r2SCAN meta-GGA gives Ni$_{3}$Zn$_{2}$PtCu$_{9}$ (Cm) a density of states within about 0.4 eV of the Fermi level of 0.502 states/eV per atom.
r2SCAN+SOC predicts that Pt$_{6}$CuSb (I4/mmm) has a density of states within about 0.4 eV of the Fermi level of 0.693 states/eV per atom.
r2SCAN meta-GGA predicts that MgZrPd2 (P4/mmm) has a density of states within about 0.4 eV of the Fermi level of 0.701 states/eV per atom.
DFT (PBEsol) gives Ti5Co2 (C2/c) (at 15 GPa) (remark: doubtful: the average over energy may be far from the value at the Fermi level itself, and can even change the other way) a density of states within about 0.4 eV of the Fermi level of 1.075 states/eV per atom.
PBEsol+SOC predicts that NbMoO$_{5}$ (P4/n) (same cell size and shape as VMoO$_{5}$) has a density of states within about 0.4 eV of the Fermi level of 0.359 states/eV per atom.
r2SCAN+rVV10 predicts that V$_{10}$Os (C2/m) has a density of states within about 0.4 eV of the Fermi level of 1.236 states/eV per atom.
DFT-LDA gives SrRu$_{2}$GeAs (Fmm2) (ordered, space group Fmm2) a density of states within about 0.4 eV of the Fermi level of 0.476 states/eV per atom.
DFT-LDA gives Y2ScZn6Al6 (Fmmm) (+1.2% uniaxial strain along [001]) a density of states within about 0.4 eV of the Fermi level of 0.293 states/eV per atom.